Simulation summary

| compound | functional | remark | result |
|---|---|---|---|
| gas-phase dissociation AlCl(NEtMe) → Al(NEtMe) + Cl | PBE0-D3(BJ)//ωB97X-D3(BJ) | not checked against measurements | bond dissociation energy at 0 K 3.43 eV |
| the gas-phase dissociative electron attachment e⁻ + TiF4(CO) → TiF4⁻ + CO | B2GP-PLYP-D3(BJ)//ωB97X-D3(BJ) | not checked against measurements | thermochemical threshold energy at 0 K -1.48 eV |